rev-vdW-DF2//r2SCAN+rVV10 gives the reaction Al(OCH3)* + F* + Si(CH3)3(OCH3)(g) → Al(OCH3)2* + SiF(CH3)3(g) at a top Al atom (originally bonded to 3 F and 3 O) on fluorinated α-Al2O3(0001) with 10.2×10¹⁴ F/cm² (in a rebuilt form of the surface, 1.37 nm² cell) (remark: not checked against measurements; the starting site has a lower form; the surface has many rebuilt forms, and lower ones may exist) an energy change on ligand uptake of -0.65 eV. binary-encounter-Bethe (BEB) theory on Hartree-Fock orbitals with an ωB97M-V threshold gives gaseous 2-C5F8 (name: octafluoro-2-pentyne) (remark: not checked against measurements) an electron energy at the peak of the ionisation cross section of 118 eV. HSE06 predicts that an O vacancy with added NH near the interface of amorphous Al2O3 on bixbyite In2O3(001) (0.1 Å into the amorphous Al2O3 from interface 1) (remark: one site in one model; a nearby site is lower; a lower state of another sort isn't counted; a lower structure may be missing; not checked against measurements) has a binding energy (positive if bound) relative to a free NH radical, charge +2 before and after of 0.37 eV, a binding energy (positive if bound) relative to a free NH radical (Fermi level at the VBM of bixbyite In2O3) of 0.37 eV, a binding energy (positive if bound) relative to a free NH radical (Fermi level at mid-gap of bixbyite In2O3) of 1.36 eV and a binding energy (positive if bound) relative to a free NH radical (Fermi level at the CBM of bixbyite In2O3) of 3.96 eV. transition-state theory on r2SCAN+rVV10 predicts that the reaction [C6H4N3]H* + Hf(NMe2)4 → [C6H4N3]Hf(NMe2)3* + HNMe2 (Hf(NMe2)4 = tetrakis(dimethylamido)hafnium) at a full inhibitor layer of benzotriazole (bound by benzotriazole → C6H5N3*; 1.9 per nm²) on clean Ru(0001) surface (1.57 nm² cell, gas at 10 Pa) (remark: not checked against measurements; a higher saddle may lie on the way; with estimated vibrations) has a lg(r_net / s⁻¹) per site, competing pathways excluded, T = 150 °C of 4.1, a lg(r_net / s⁻¹) per site, competing pathways excluded, T = 250 °C of 3.4 and a lg(r_net / s⁻¹) per site, competing pathways excluded, T = 350 °C of 1.9. HSE06 gives Ag on Cd's site in wurtzite CdS in P63mc a shortest Ag–S bond length, q = -1 of 2.55 Å and an off-center displacement of Ag (charge state -1) of 0.04 Å. HSE06 on r2SCAN geometries predicts that an In atom (neighbours O at 2.07, 2.08, 2.09, 2.26 and 2.49 Å; nearest metal Ga at 3.21 Å; 2.81 Å from the defect) at interstitial H (charge +1; as a hydroxyl; nearest metals In at 2.7 Å, In at 2.8 Å, Zn at 2.9 Å, In at 3.2 Å and In at 3.6 Å) in low-density amorphous InGaZnO4 (4.75 g/cm³) (remark: such values missed their lab check, which had only other elements; a learned potential made the glass; includes a lasting rearrangement of the glass) has a C_Q (e²qQ/h) of ¹¹⁵In of 320 MHz and an EFG asymmetry parameter η of 0.70. r2SCAN predicts that an added Ru atom in a-Ni60Nb40 (relaxed from the largest voids, mean over sites) (remark: this method missed its lab check; a learned potential made the glass; single hops understate the barrier to diffusion) has an E_m of the easiest single hop of 1.41 eV. r2SCAN+rVV10//rev-vdW-DF2 predicts that CHCHCH adsorbed on Ni/Si-terminated NiSi(111) (remark: the same calculation in rev-vdW-DF2 missed its lab check) has an E_f (vs. CH4(g), H2(g)) of 2.62 eV. r2SCAN+rVV10 predicts that the reaction Si2H6(g) → Si2H5* + H* (dissociative adsorption; Si2H5 goes to the Ge atom and H to the Si atom) at the two atoms of one dimer (bare Ge and bare Si) on 2×1-reconstructed clean Ge(001) (2.56 nm² cell) has a zero-point vibrational energy (ZPVE) correction to the barrier height, measured from the adsorbed state of -0.02 eV, a change in the transition-state energy on including ZPE, versus separated reactants of 0.00 eV, a zero-point correction to E_ads before reaction of 0.02 eV and a change in zero-point energy from the separated reactants to the product of 0.04 eV. harmonic transition-state theory on optB88-vdW//rev-vdW-DF2 gives the reaction RuF4* → RuF3* + F* on Al-terminated RuAl(100) precovered with 11.2 F per nm² (1.07 nm² cell) (remark: the same calculation in rev-vdW-DF2 missed its lab check on clean surfaces' barriers; the surface itself rearranges; the layer rearranges into a higher form than its reference, and a lower one may exist) a 200 °C forward rate constant, log10(k/s⁻¹) of 5.1, a 300 °C forward rate constant, log10(k/s⁻¹) of 6.5, a 400 °C forward rate constant, log10(k/s⁻¹) of 7.6 and a log10 of the reverse reaction rate per site in s⁻¹ at unit coverages and 300 °C of 9.2. HSE06-D3//r2SCAN+rVV10 predicts that the TaF5/β-Si3N4(0001) adsorption system with site densities of 6.0 per nm² for NH2 and 6.0 per nm² for NH (coverage 0.67 per nm², intact) (remark: not checked against measurements; counts from the monomer, though the vapour can be largely dimers) has an E_slab+ads − E_slab − E_ads,free of -1.96 eV. optB88-vdW//r2SCAN+rVV10 gives an inhibitor layer of ethanol (bound by EtOH → C2H5O* + ½ H2) on bare Cu(111) (1.48 nm² cell) (remark: r2SCAN+rVV10 missed its lab check on layers' densities and losses) a mean reaction energy of the molecules added between 4 and 4.7 per nm² of -0.25 eV and a mean reaction energy of the molecules added between 4.7 and 5.4 per nm² of 0.02 eV. transition-state theory on HSE06-D3(BJ)//r2SCAN+rVV10 gives the reaction O-WF5* + SiH4 → O-WHF4* + SiH3F (ligand swap with a co-reactant; following O-H* + WF6 → O-WF5* + HF; the grafted W is bonded to one O of the surface) on low-cristobalite SiO2(101) with 4.9 single silanol groups per square nanometre (1.63 nm² cell) (remark: not checked against measurements) a log10(k/s⁻¹) from the adsorbed state at 300 °C of 0.6 and a log10(k/s⁻¹) from the adsorbed state at 400 °C of 2.1. PBE0-D3(BJ) gives gaseous Ir(C5Me5)(cod) (cod: 1,5-cyclooctadiene) a molecular dipole moment of 2.15 D, an ε_HOMO of -5.20 eV, a computed E_LUMO − E_HOMO of 4.89 eV, an E_ZPVE of 1065.6 kJ mol⁻¹, a standard entropy S° at 298 K of 607 J/(mol K) and a harmonic IR peak position of the most intense band of 3004 cm-1. r2SCAN+rVV10 predicts that SiH3(NMe2) adsorbed on Si(111), with one Cl on each top Si atom (coverage 0.87 per nm², intact) (remark: not checked against measurements) has an E_slab+ads − E_slab − E_ads,free of -0.34 eV. r2SCAN predicts that an O–H defect pair (O_i–H_i) in monoclinic Ga2O3 (charge -1, C1 but nearly Cs symmetry, atom: the defect's H, with 1 O as neighbours) has an Einstein frequency along the stiffest axis (all other atoms fixed) of 2839 cm-1, a middle principal Einstein frequency of the atom with the rest of the lattice held fixed of 1093 cm-1 and a lowest vibrational wavenumber from the single-atom partial Hessian (all other atoms frozen) of 1028 cm-1. PBEsol + non-self-consistent spin-orbit coupling on rescaled r2SCAN geometries predicts that a free-standing 3.13 nm thick (001) film of MoSi2 in I4/mmm (24 atomic layers, both faces Si-terminated and cut 1.29 Å above the next Mo layer, 300 K, current along [010]) (remark: not checked against measurements) has a ballistic electrical conductance per unit transverse length of 7.32 G₀/nm, a conductance per unit cross-section in the ballistic limit of 0.182 ×10¹⁵ S/m², a ballistic conductance per area normalized to the bulk value of 1.55 and a σ/σ_bulk in the constant relaxation time approximation with τ = τ_bulk of 1.28. HSE06 predicts that an interstitial H atom (H_i) in monoclinic HfO2 in P21/c (net spin 1 μB at charge 0 and 0 μB at charge -1) (remark: one charge is never the lowest (negative U); such barriers missed their lab check, and real ones can be far lower) has a classical electron capture barrier at charge 0 from the configuration coordinate diagram of 0.20 eV and an electron capture barrier from Marcus theory (initial charge state 0) of 0.20 eV. r2SCAN gives an interstitial O atom (O_i) in fluorite-type NiSi2 (in the lowest form on its migration path) (remark: not checked against measurements) a lowest eigenvalue of the elastic dipole tensor (positive for lattice expansion) of 3.2 eV, a median of the three elastic dipole tensor eigenvalues (positive when the crystal tends to expand) of 9.2 eV and a maximum eigenvalue of the elastic dipole tensor P_ij (positive = expansive) of 23.0 eV. r2SCAN-D4//ωB97X-D3(BJ) predicts that gaseous SiH2(SiMe3) (name: dihydrido(trimethylsilyl)silicon) has an IP_ad of 7.24 eV. r2SCAN gives Ti at the Σ13 (431) symmetric tilt grain boundary about [-111] in bcc Mo (one solute atom per 1.01 nm²) (remark: not checked against measurements) an E_seg^FS (substitutional site in bulk Mo → most stable site on either fracture surface, negative = bound) of -0.12 eV. HSE06 predicts that a Si dangling bond (backed by three N) near the interface of Si3N4 on the polar faces of Al0.25Ga0.75N (1.0 Å into the amorphous Si3N4 from interface 2, the N face, (000-1), of Al0.25Ga0.75N against Si3N4) (remark: one site in one model; shallow levels aren't counted) has a lowest-energy charge state with the Fermi level at the Al0.25Ga0.75N valence band edge of 1 e and an equilibrium charge state with E_F at the conduction band edge of Al0.25Ga0.75N of -1 e. PBEsol gives Co on Fe's site in bcc Fe in Im-3m a m_loc (solute) of 1.7 μB and a total magnetization change on defect formation of 0.8 μB. rev-vdW-DF2 gives the reaction AlH(CH3)2Cl* → AlH(CH3)Cl* + CH3* on Al-terminated θ-CuAl2(001) (remark: this method puts whole depositions too far uphill; an adsorbate has partly split) a ΔE of reaction with adsorbates at infinite separation of -0.12 eV.